Simulation summary

According to a mean-field microkinetic model on r²SCAN+rVV10//rev-vdW-DF2 (worse than guessing on published processes), thermal atomic layer deposition of iridium from Ir(cod)Cp and NH3 on the Ir(211) surface (doses: 10 Pa for 2 s then 100 Pa for 10 s, with 5 s purges, cod: 1,5-cyclooctadiene) (remark: this model missed its lab check; every site acts as a step edge in the model; the model has no sink for the precursor's carbon, so any that stays limits growth; no growth of Ir, with solid C favoured; that may be false, as this functional puts deposition too far uphill) has a net Ir growth per cycle at 100 °C of 0.00 atoms/nm², a net Ir growth per cycle at 200 °C of 0.00 atoms/nm² and a net Ir growth per cycle at 300 °C of 0.00 atoms/nm².